Q: What does rev-vdW-DF2 give for a single O_Si defect 5.3 Å beneath the Si-terminated ZrSi2(021) surface (b > a > c, O off-site after relaxation)?
A: The shortest O–Zr distance is 2.39 Å.

Q: What does LAK on r²SCAN geometries give for an In atom (bonded to 6 O; 3.62 Å from the defect) (the higher in coupling of 2 such) at interstitial H (charge -1; as H on metal; nearest metals Ga at 1.7 Å, In at 1.9 Å, In at 2.3 Å, Zn at 3.2 Å and Ga at 3.5 Å) in amorphous In-Ga-Zn-O (In:Ga:Zn = 3:1:2) (remark: such values missed their lab check, which had only other elements; a learned potential made the glass; usually not the lowest form at this charge)?
A: The ¹¹⁵In NMR quadrupolar coupling parameter C_Q is -128 MHz.

Q: What does r²SCAN molecular dynamics give for the recoil ejection of RuCl from the surface of clean Ru(0001) surface after addition of 7.9 Cl/nm² (kick along the outward normal to the group fragment of 1 Ru and 1 Cl as a whole with ligands that it shared with its neighbours, which has 9 Ru-Ru, 2 Ru-Cl and 2 Cl-Ru bonds to the surface and whose Ru lies 2.09 Å below the highest atom, 0.76 nm² cell at 0 K) (remark: not checked against measurements)?
A: The outward kinetic energy left to the fragment of 1 Ru and 1 Cl once it has escaped (estimated after a recoil of 10.08 eV) is 0.52 eV and the outward kinetic energy left to the fragment of 1 Ru and 1 Cl once it has escaped (estimated after a recoil of 11.55 eV) is 2.14 eV.

Q: What does r²SCAN on HSE06 geometries give for Mg on Al's site next to Zr on Al's site in alpha-Al2O3 (R-3c) (charge +1, spin 1/2, about C1 symmetry)?
A: The summed spin population Σρ(Al) is -0.02 electrons, the summed spin population Σρ(Mg) is 0.00 electrons, the summed spin population Σρ(O) is 1.02 electrons and the summed spin population Σρ(Zr) is 0.00 electrons.

Q: What does rev-vdW-DF2 give for the band of the O-H stretch of OH bonded to Ge (one mode per cell) at the reacting site before the step Ge-O-H* + Hf(NMe2)4 → Ge-O-Hf(NMe2)3* + HNMe2 (earlier: GeCl4 binds at O-H and loses Cl as HCl, then H2O replaces the grafted group's Cl with OH, releasing HCl (three times)) on hydroxylated α-cristobalite SiO2(101) (single silanols, 4.9 OH/nm²) (in-plane cell area of 1.6 nm²)?
A: The mean bond distance of the stretching bonds is 0.974 Å.

Task: estimate the HSE06 result for Ni on Si's site in 3C-SiC (F-43m) (3C polytype, charge 0, spin 1, about Cs symmetry, nucleus: Ni with 4 C at 1.95 to 1.96 Å, part of the defect and with the most spin).
Answer: local spin population from Voronoi analysis 1.331 electrons, s contribution to the site's PAW-sphere spin magnetisation 0.004 electrons, p-projected spin magnetization within the atom's PAW sphere 0.063 electrons and atomic d spin population ρd (PAW sphere) 1.162 electrons

Q: What does r²SCAN on HSE06 geometries give for the (W_{Hf}–Mg_{Hf}) defect complex in HZO (HfZrO4) (Pc, No. 7) (polar orthorhombic, Hf–Zr ordered on alternate (001) planes, defect charge -2, spin 1, roughly C1-symmetric)?
A: The summed spin population Σρ(Hf) is 0.03 electrons, the summed spin population Σρ(Mg) is 0.00 electrons, the summed spin population Σρ(O) is 0.42 electrons, the summed spin population Σρ(W) is 1.47 electrons and the summed spin population Σρ(Zr) is 0.08 electrons.

Task: estimate the RPBE-D3(0) on r²SCAN+rVV10 geometries result for atomic helium (one atom) on freestanding 1L 1H-MoTe2 with one vacancy in the top Te sublayer (remark: r2SCAN+rVV10 missed its lab check on the few such cases measured; partly strain, at r2SCAN+rVV10's lattice constant).
Answer: permeation transition-state energy relative to the gas phase 3.98 eV and permeation barrier measured from the upper-side physisorbed state 4.02 eV

Task: estimate the PBEsol on HSE06 geometries result for an O vacancy with added 2 F (charge 0; 0.9 Å into the amorphous SiO2 from the interface at the Ga face (0001) of GaN; nearest its centre are F at 1.1 Å, F at 1.5 Å and Si at 2.0 Å) in a stack of GaN/SiO2 heterostructure formed on the polar surfaces of GaN (remark: atoms' shifts narrowly missed their lab check; one small model of the interface).
Answer: N 1s ΔBE due to the defect (initial state, single atom, r = 3.1 Å from the defect centre) -0.16 eV, defect-induced ΔEB(Ga 2p) (initial state, one atom 3.2 Å from the defect center, lower of 2 distinct values there) 0.02 eV, initial-state ΔBE(Ga 2p) due to the defect (single atom, higher ΔBE of 2 site types 3.2 Å from defect center) 0.23 eV, O 1s ΔBE due to the defect (initial state, single atom, r = 3.2 Å from the defect centre) 0.03 eV, O 1s ΔBE due to the defect (initial state, single atom, r = 3.3 Å from the defect centre) 0.03 eV and N 1s ΔBE due to the defect (initial state, single atom, r = 3.4 Å from the defect centre) 0.07 eV

Task: estimate the PBE0-D4//rev-vdW-DF2 result for gaseous Zn2(S2CNEt2)4 in the saturated vapor over solid Zn2(S2CNEt2)4 (crystalline molecular solid, P21/c symmetry, primitive-cell Z = 2) (remark: the same calculation in rev-vdW-DF2 missed its lab check on differences between like compounds; melting and decomposition are ignored; this method overstates metal-organics' vapor pressures, on average over tenfold).
Answer: mole fraction at the temperature giving a vapor pressure of 1 Torr 3.5e-05

Q: What does ωB97M-V//ωB97X-D3(BJ) give for the reaction of MoH(O)2Cl with H2 to form MoH2(O)2 and HCl in the gas phase (remark: this method missed its lab check on transition metals' reaction enthalpies)?
A: The ΔH_rxn at 298 K is 133.7 kJ/mol, the reaction Gibbs free energy (T = 100 °C, p = 1 bar) is 127.7 kJ/mol, the reaction Gibbs free energy (T = 200 °C, p = 1 bar) is 126.4 kJ/mol, the reaction Gibbs free energy (T = 300 °C, p = 1 bar) is 125.3 kJ/mol and the reaction Gibbs free energy (T = 400 °C, p = 1 bar) is 124.3 kJ/mol.

Q: What does DD-PBE0 on HSE06 geometries give for the (Sn_{Ga}–Li_{Ga}) defect complex in wurtzite gallium nitride (P63mc, No. 186) (charge 0, spin 1/2, about C1 symmetry, nucleus: Li with 4 N at 1.94 to 2.34 Å, part of the defect, 2.34 Å from the atom with the most spin)?
A: The isotropic hyperfine constant a(⁷Li) is -5.52 MHz, the anisotropic ⁷Li hyperfine constant b (A∥ = a + 2b) is 2.86 MHz, the quadrupole coupling constant χ(⁷Li) is -0.35 MHz and the local spin population from Voronoi analysis is 0.024 electrons.

Q: What does harmonic transition-state theory on rev-vdW-DF2 give for the reaction Ti(CH3)2Cp2* → Ti(CH3)Cp2* + CH3* on Si/Ti-terminated Ti5Si3(0001) (remark: this method missed its lab check on barriers; the program warned about an electronic state)?
A: The log10 of the rate constant of the forward reaction in s⁻¹ at 200 °C is 4.1, the log10 of the rate constant of the forward reaction in s⁻¹ at 300 °C is 5.5, the log10 of the rate constant of the forward reaction in s⁻¹ at 400 °C is 6.5 and the log10 of the reaction probability per incident gas molecule at 300 °C is 0.0.

Task: estimate the detailed balance with unit sticking on RPBE//rev-vdW-DF2 result for AlCpI2 adsorbed on Al/Cu-terminated θ-CuAl2(101) (remark: the same calculation in rev-vdW-DF2 missed its lab check on binding energies).
Answer: log10 of the rate constant for desorption in s⁻¹ at 200 °C 11.5, log10 of the rate constant for desorption in s⁻¹ at 300 °C 12.5 and log10 of the rate constant for desorption in s⁻¹ at 400 °C 13.1

Task: estimate the r²SCAN result for interstitially incorporated Ta in amorphous Si3N4 (EF = (E_VBM + E_CBM)/2) (remark: not checked against measurements; a learned potential made the glass; the guest binds to a flaw of the glass in some cells).
Answer: ground-state charge state 1 e

Task: estimate the ωB97M-V without VV10//ωB97X-D3(BJ) result for gaseous CrO2(OH)(OiPr) (name: hydroxo(isopropoxo)dioxochromium) (remark: not checked against measurements).
Answer: mean static electronic polarizability ⟨α⟩ 13.0 Å³